[r2SCAN+rVV10] Ag₂HgGeTe₄ [I-42m]: volume per atom = 32 A^3/atom
[DFT (r2SCAN)] NbRe₂Rh₅ [Pmmn] (remark: the crystal is unstable): energy released in the reaction with solid sulfur = 1.16 eV per S atom
[r2SCAN+U] LuMnMoO₄ [Imma]: crystal density = 7.03 g/cm³
[DFT (r2SCAN)] Ti₄Co₂Pd₃Sn₄ [P4₂/nmc], (103)-oriented surface: work function φ = 4.0 eV
[DFT (r2SCAN)] V₆Fe₁₂Ga₅Ge [Cmmm]: maximum local magnetic moment = 2.17 μB, volume magnetization μ_0M = 0.00 T, unsigned degree of spin polarisation at E_F = 0.00 %
[r2SCAN+rVV10] ZnScInSe₄ [P2₁/c]: net spin moment = 0.0 Bohr magnetons per atom
[r2SCAN+rVV10] NbCuSiSb [Cmcm]: crystal density = 7.68 g/cm³, signed distance to the hull of all other phases (positive above) = 194 meV per atom, atomisation energy per atom = 4.84 eV per atom, D(E_F) = 0.30 per eV per atom
[DFT (r2SCAN)] La₃Ni₄ [Cmcm], (001)-oriented surface, NM calculation: surface energy = 0.8 J/m2
[DFT (r2SCAN)] Zr₃Co [Cmcm]: E_form = -0.1 eV per atom
[DFT (r2SCAN)] MnP-type PdSi, NM calculation: E_form = -0.5 eV per atom [expt.: PdSi (Pnma): formation enthalpy = -54 kJ/mol]
[r2SCAN+rVV10] Pt₄CuSb₃ [C2]: E_form = -0.3 eV per atom
[r2SCAN+U] Sr₃MnO₅ [P2₁/m]: E_form = -2.7 eV per atom
[r2SCAN+U] ZnMn₃Ti₂O₈ [Imm2]: net spin moment = 0.0 Bohr magnetons per atom
[r2SCAN+rVV10] ScAlZrSe5 [P21/m]: E_form = -1.5 eV per atom
[DFT (r2SCAN)] MgTi7O12 [C2/c]: crystal density = 4.32 g/cm³, signed distance to the hull of all other phases (positive above) = 44 meV per atom, atomisation energy per atom = 6.57 eV per atom, D(E_F) = 0.46 per eV per atom
[r2SCAN+U] Sr₂YMnO₅ [P-42m]: volume per atom = 15 A^3/atom
[r2SCAN+U] Mg₂Mn₂VO₅ [Immm]: net spin moment = 0.0 Bohr magnetons per atom
[PET-MAD, harmonic, on a structure that the potential relaxed and DFT didn't] RbSr₂AsI₂ [P-3m1]: minimum optical mode frequency at Γ from a machine-learning force field (MLFF, imaginary modes negative) = 46 1/cm, ω_max(Γ) (MLIP, no LO-TO splitting) = 170 1/cm, lowest cell-doubling zone-boundary phonon frequency (MLIP, imaginary modes shown as negative) = 28 1/cm, largest imaginary phonon frequency from a machine-learning potential (given as negative, 0 if none) = 0 1/cm, maximum phonon frequency (machine-learning potential) = 182 1/cm, average phonon frequency from a machine-learning interatomic potential = 92 1/cm
[PBEsol+DMFT at 600 K with a fixed double counting, paramagnetic] Cr6TcOs [Pm-3], double counting: fixed, kelvin: 600: DMFT-calculated electronic gap of the paramagnet = 0.0 eV, DMFT mass enhancement 1/Z = 1.30, DMFT electronic specific heat coefficient per formula unit = 36.2 mJ/(mol K²), largest PM-state long-lived site magnetic moment along one axis calculated with DMFT = 0.30 μB, maximum instantaneous local moment along a single axis (DMFT) = 2.02 μB
[hybrid DFT (HSE06)] FeF3 [Pmma]: computed min. direct gap = 4.98 eV, crystal density = 3.17 g/cm³, signed distance to the hull of all other phases (positive above) = 8 meV per atom [expt.: FeF3 (D0_12, R-3c): density = 3.52 g/cm³]
[r2SCAN+rVV10] MgBe₈C₃N₂ [P-3m1]: crystal density = 2.71 g/cm³, signed distance to the hull of all other phases (positive above) = 11 meV per atom, atomisation energy per atom = 5.32 eV per atom
[DFT (r2SCAN)] Hf6V2Ge [P63/mmc]: volume per atom = 20 A^3/atom
[DFT (r2SCAN)] LaCo4B [P6/mmm]: maximum local magnetic moment = 1.93 μB, volume magnetization μ_0M = 0.64 T, unsigned degree of spin polarisation at E_F = 42 % [expt.: saturation moment per atom = 0.533 μB (CeCo4B type)]
[DFT (r2SCAN)] Zr₂SbAsTe₂ [Pmmn]: volume per atom = 24 A^3/atom